Simulation summary

## C18H4Cl4As4S4 (No. 2), -1.5% uniaxial strain along [001]
rVV10 results
electron effective mass: 3.07 m_e